Simulation summary

orthorhombic MoS4Zr [Pmmn], 2D slab, 1 layer | LDA | average DOS within approximately ±0.2 eV of the Fermi level 0.583 states/eV per atom
NiCuO4 [Imma], (110) surface, 4.0 Å film | PBEsol (remark: doubtful) | average DOS within approximately ±0.2 eV of the Fermi level 0.449 states/eV per atom | DOS spin polarization near EF -69.50 %
hexagonal aluminum diboride [P6/mmm], (11-20) surface, 10.5 Å film | LDA | average DOS within approximately ±0.2 eV of the Fermi level 0.168 states/eV per atom
L10 FeNi [P4/mmm], (110) surface, 8.7 Å film | AM05 | average DOS within approximately ±0.2 eV of the Fermi level 0.876 states/eV per atom | DOS spin polarization near EF -56.40 % | maximum local spin moment 2.925 μB
orthorhombic Al3CoRhRu [Amm2], (010) surface, 4.1 Å film | LDA | average DOS within approximately ±0.2 eV of the Fermi level 1.125 states/eV per atom
orthorhombic GePdPtSi [Pmn2_1], (100) surface, 7.2 Å film | optB86b-vdW | average DOS within approximately ±0.2 eV of the Fermi level 0.398 states/eV per atom
rock-salt zirconium monocarbide [Fm-3m], (001) surface, 14.1 Å film | PBEsol | average DOS within approximately ±0.2 eV of the Fermi level 0.164 states/eV per atom
YCoC2 [Amm2], (010) surface, 6.8 Å film | revPBE (remark: doubtful) | average DOS within approximately ±0.2 eV of the Fermi level 0.422 states/eV per atom
tetragonal HfN2Zr [P4/mmm] | PBEsol | average DOS within approximately ±0.2 eV of the Fermi level 0.308 states/eV per atom | Fermi velocity averaged over the Fermi surface 10.12 10⁵ m/s | Voigt–Reuss–Hill shear modulus 165.4 GPa | VRH Young's modulus 414.5 GPa | second-order elastic constant C11 491.7 GPa | second-order elastic constant C12 228.7 GPa
Sn, (100) film, about 9 Å thick, with Al for the outermost Sn | PBEsol | average DOS within approximately ±0.2 eV of the Fermi level 0.509 states/eV per atom
monoclinic SSe3SnTi [Pm] | rev-vdW-DF2 | average DOS within approximately ±0.2 eV of the Fermi level 0.291 states/eV per atom
AlCu, (001) film, about 13 Å thick (on the ordered crystal's own axes), with Ag for the outermost Cu | r²SCAN | average DOS within approximately ±0.2 eV of the Fermi level 0.260 states/eV per atom
Zr3Si2, (100) film, about 11 Å thick, with Ga for the outermost Si | WC | average DOS within approximately ±0.2 eV of the Fermi level 1.048 states/eV per atom
hexagonal AuGeSc [P6_3mc], (11-20) surface, 4.4 Å film | PBE | average DOS within approximately ±0.2 eV of the Fermi level 0.428 states/eV per atom
cubic HgLiMgPd [F-43m], (110) surface, 4.6 Å film | PBEsol | average DOS within approximately ±0.2 eV of the Fermi level 0.319 states/eV per atom
FeB-type titanium monosilicide [Pnma], (100) surface, 9.7 Å film | BLYP | average DOS within approximately ±0.2 eV of the Fermi level 0.639 states/eV per atom
orthorhombic Mo3TaW2 [Cmm2], (010) surface, 4.5 Å film | vdW-DF-cx | average DOS within approximately ±0.2 eV of the Fermi level 1.072 states/eV per atom
monoclinic GeSiTi2 [C2/m], (010) surface, 7.3 Å film | PBEsol | average DOS within approximately ±0.2 eV of the Fermi level 0.756 states/eV per atom
tetragonal AlIn [P4/mmm], (101) surface, 5.1 Å film | PBE | average DOS within approximately ±0.2 eV of the Fermi level 0.612 states/eV per atom
orthorhombic AuCuSn2 [Pnnm], (001) surface, 4.4 Å film | PBE | average DOS within approximately ±0.2 eV of the Fermi level 0.572 states/eV per atom
TiAl2 [Cmmm] | RPBE | average DOS within approximately ±0.2 eV of the Fermi level 0.427 states/eV per atom
orthorhombic MnMo [Cmmm], (100) surface, 7.8 Å film | PBE | average DOS within approximately ±0.2 eV of the Fermi level 1.068 states/eV per atom | DOS spin polarization near EF 1.81 % | maximum local spin moment 3.502 μB
tetragonal MoNTi [I-4m2], (100) surface, 6.4 Å film | PBE | average DOS within approximately ±0.2 eV of the Fermi level 0.892 states/eV per atom
orthorhombic Al4TaTi [Amm2], (010) surface, 5.8 Å film | r²SCAN | average DOS within approximately ±0.2 eV of the Fermi level 0.531 states/eV per atom